Q: What does PET-OMat-S (machine-learned potential) give for Ni12CoFe2Mn (R-3m)?
A: The lowest optical phonon at the zone centre (negative if imaginary) is 103.4 cm⁻¹.

Task: estimate the DFT (LDA) result for a sheet of FeSe (remark: doubtful).
Answer: lowest optical phonon at the zone centre (negative if imaginary) 140.8 cm⁻¹

Task: estimate the SevenNet-l3i5 (machine-learned potential) result for SrBaNCl (R3m) (in the unit cell of BaSrNBr).
Answer: lowest optical phonon at the zone centre (negative if imaginary) 65.81 cm⁻¹

Task: estimate the SCAN result for elemental selenium (P3121) (remark: doubtful: it relaxed to a cell whose proportions differ from the given one's by over 8%).
Answer: lowest optical phonon at the zone centre (negative if imaginary) 99.62 cm⁻¹

Task: estimate the DFT-PBEsol result for a nanosheet of ordered W0.5Mo0.5SSe (biaxial strain ε_∥ = +2.25%).
Answer: lowest optical phonon at the zone centre (negative if imaginary) 111.0 cm⁻¹

Task: estimate the PET-OMat-S+D3(BJ) (machine-learned potential) result for SnHfS2Se2 (P2/m).
Answer: lowest optical phonon at the zone centre (negative if imaginary) 44.90 cm⁻¹

Q: What does DFT-PBEsol give for cubic strontium zirconium oxide (Pm-3m)?
A: The lowest optical phonon at the zone centre (negative if imaginary) is -79.13 cm⁻¹, the mean electronic relative permittivity is 4.638, the long-wavelength refractive index (mean over directions) is 2.154 and the birefringence (extraordinary less ordinary index) is 0.000.

Q: What does DFT-PBEsol give for gamma-aluminium hydride (uniaxial [100] strain of -1%)?
A: The lowest optical phonon at the zone centre (negative if imaginary) is 112.2 cm⁻¹ and the mean electronic relative permittivity is 4.248.

Task: estimate the PET-OMat-S (machine-learned potential) result for Mo2Ba3O7 (I4/mmm).
Answer: lowest optical phonon at the zone centre (negative if imaginary) 70.50 cm⁻¹

Q: What does PBE+D3(BJ) give for 1T-tin(IV) selenide (P-3m1) (uniaxial [1-100] strain of -1%)?
A: The lowest optical phonon at the zone centre (negative if imaginary) is 122.6 cm⁻¹.

Task: estimate the DFT (r2SCAN) result for a nanosheet of ScTeCl (uniaxial strain of +3.6% in the sheet plane, transverse to the shortest primitive vector, no Poisson relaxation).
Answer: lowest optical phonon at the zone centre (negative if imaginary) 30.93 cm⁻¹

Q: What does DFT (LDA) give for Zr2CN (P4/mmm)?
A: The lowest optical phonon at the zone centre (negative if imaginary) is 219.8 cm⁻¹.